{"formula": "orthorhombic perovskite CaCrO3", "xc": "r²SCAN+U, Reuss's bound at 300 K", "KR (300 K, r2SCAN+U) [GPa]": 184.6, "lab value": "bulk modulus 189 GPa (perovskite, 298 K, high-pressure x-ray diffraction)"}
{"formula": "MnO12Sb4", "sg": "P1", "xc": "r²SCAN+U, Reuss's bound at 300 K", "KR (300 K, r2SCAN+U) [GPa]": 118.8}